At the r²SCAN on r²SCAN+rVV10 geometries level, a surface O atom (bonded to Si, and to Sn of the adsorbate; 0.4 Å below the adsorbate-free surface's top heavy atom) beside the adsorbed product of the step O-Sn(NMe2)3* + O3 → O-Sn(NMe2)2(NMeCH2-OOOH)* (earlier: Sn(NMe2)4 binds at O-H and loses NMe2 as HNMe2) on SiO2(101) (α-cristobalite, single SiOH: 4.9 nm⁻²) (areal coverage of 0.61 per square nanometer) (remark: the product may have lower forms) shows a Bader charge of O (ground state) of -1.48 e and a Bader charge of O (with the core hole, counting its charge) of -0.84 e.
At the r²SCAN+rVV10 level, the short-circuited NbN(111)/wz-Al0.75Y0.25N(0001)/NbN(111) heterostructure with each electrode terminated by its Nb plane (8 cation layers thick, ordered alloy with zigzag minority-cation chains, rocksalt NbN strained to match the film, abrupt interfaces, single domain, layers numbered from the interface the polarization points away from) (remark: not checked against measurements; the electrode is strained by up to 7.4%; an electrode reconstructed) shows a density of states at the Fermi level in cation plane 7 of 0.0064 per eV per cation and a density of states at the Fermi level in cation plane 8 of 0.038 per eV per cation.
At the r²SCAN+rVV10 level, a gain peak (mostly the antisymmetric C-H stretch of CH3 bonded to N; the higher in wavenumber of 2 such) in the infrared difference spectrum (after less before, reacting groups only, field normal to the surface, 20 cm-1 line width) of the step N-H* + Hf(NMe2)4 → N-Hf(NMe2)3* + HNMe2 on AlN(10-10), with one NH2 on each top Al and one H on each top N (0.9 nm² cell) (remark: not checked against measurements; noisy force constants; the product may have lower forms) shows an infrared intensity gained (per cell, as that of one line of the same height) of 22 km/mol.
At the HSE06 on r²SCAN+rVV10 geometries level, two Sc atoms substituting for Al, paired, at the 180° domain wall on (21-30) in wurtzite AlN (IDB* with kinks 2.5 u.c. apart, migration step = shift of the existing kinks, q = 0, r1 = (0.333, 0.667, 0), r2 = (-0.667, -0.333, 0) (fractional, nonpolar parent cell), A_wall = 123 Å² per defect) (remark: not checked against measurements) shows a binding energy to the wall (positive if they attract) of 0.059 eV and a size of its energy difference between the two domains of 0.000 eV.
According to RPBE on rescaled rev-vdW-DF2 geometries, the Al-terminated Al3Ti(110) slab with Pt substituted at one Al site 4.0 Å below the surface (Pt moves off-site on relaxation) (remark: the same calculation in rev-vdW-DF2 missed its lab check on pure metals) has a substitution energy (Pt taken from solid Pt, Al returned to solid Al) of -0.13 eV.
At the r²SCAN with HSE06 band edges level, the point defect Ge(P) in zinc-blende AlP (space group F-43m, no. 216) (growth conditions chosen to minimise the dopant's formation energy, chemical potentials of 0 eV (Ge) and -1.49 eV (P) referenced to the elements) (remark: not converged with the cell's size; not checked against measurements) shows a formation energy with Fermi level at valence band top (charge +2) of 0.89 eV.
According to harmonic transition-state theory on rev-vdW-DF2, the reaction SiI2N(CH3)2* → SiIN(CH3)2* + I* on Si-terminated tetragonal MoSi2(112) (remark: this method missed its lab check on barriers; the saddle has no imaginary mode on a rigid slab) has a log10 of the forward rate constant in s⁻¹ (200 °C) of 12.1, a log10 of the forward rate constant in s⁻¹ (300 °C) of 12.1, a log10 of the forward rate constant in s⁻¹ (400 °C) of 12.2 and a log10 of the backward rate constant in s⁻¹ (300 °C, per site at unit coverages) of 9.6.
At the DFT-PBEsol level, vacancy-compensated Ba-doped Pca2₁ ZrO2, Ba on 3.12% of cation sites and vacancies on 1.56% of O sites ((001) film, +1% biaxial strain, Zr31BaO63 SQS cell, homogeneous polarization switching with polar and spacer layers interchanged) (remark: not checked against measurements) shows a switching barrier of 31.9 meV per formula unit, an energy of the reversed state relative to the start, with the dopants left in place of 22.3 meV per formula unit and a spontaneous polarization (half the charge switched along c) of 45.7 μC/cm².
At the HSE06 on r²SCAN geometries level, R3m-phase InGaZnO4 doped on the Ga site at Y/(Y + Ga) = 25 at.% (3.1×10²¹ Y atoms/cm³) (periodically doped crystal, Ga and Zn segregated by layer, neutral dopants, cell held at the pristine r2SCAN size and shape, no spin-orbit interaction) (remark: not checked against measurements) shows a band velocity relative to the undoped band's (corrected for the array's band folding, conduction band, at the level that one electron per dopant would reach) of 1.05, a spectral weight kept by the unfolded band (conduction band, at the level that one electron per dopant would reach) of 86 %, a share of the band on Y (conduction band, at the level that one electron per dopant would reach) of 3.0 % and a share of the band on the replaced atom before doping (conduction band, at the level that one electron per dopant would reach) of 4.3 %.
At the r²SCAN+rVV10 level, gaseous AlF2Br shows a dimerisation energy (per dimer, negative if bound) of -2.16 eV.
According to DFT-HSE06, N(O)–F(O) in InGaZnO4 (space group P2/m, no. 10) (Ga and Zn ordered in rows, charge +1, spin 1/2, on the O site with 2 Ga and 2 Zn at a mean 2.03 Å and the O site with 3 In and 1 Zn at a mean 2.12 Å, about Cs symmetry, nucleus: N with 2 Ga at 1.92 Å and 1 Zn at 1.95 Å, part of the defect and with the most spin) has an isotropic ¹⁴N hyperfine coupling a of 31.6 MHz, an axial ¹⁴N hyperfine coupling b (A∥ = a + 2b) of 39.7 MHz, a quadrupole coupling eQVzz/h of ¹⁴N of 4.53 MHz, a field-gradient asymmetry η of 0.19, a net spin on the atom (in its Voronoi cell) of 0.858 electrons and a net s spin on the atom (in its PAW sphere) of 0.022 electrons.
At the r²SCAN molecular dynamics level, one impact of a neutral 5 eV Ar atom on graphite(0001) slab (polar angle of incidence 60°, impact parameters of 1.74 Å and 1.03 Å with respect to two first-layer C atoms, surface temperature 0 K) (remark: one trajectory, not a mean) shows a greatest depth of the Ar (below the host's highest atom, negative above it) of -2.26 Å and a closest approach of the projectile to any C atom of 2.45 Å.